amorphous Hf2Si2O5N2, reaction Hf-O + HCl → Hf-Cl + H-O of one molecule with one Hf-O bond, at the bond with the lowest transition state found by r2SCAN on r2SCAN+rVV10 geometries (remark: barely checked against measurements; a learned potential made the glass; probably about 0.2 eV too low, to judge by coupled cluster on molecules; the search is unsure in glasses with a metal; the molecule may have easier ways to react; the attacked bond doesn't fully break) => activation energy relative to the molecule's lowest-energy state next to the bond 0.08 eV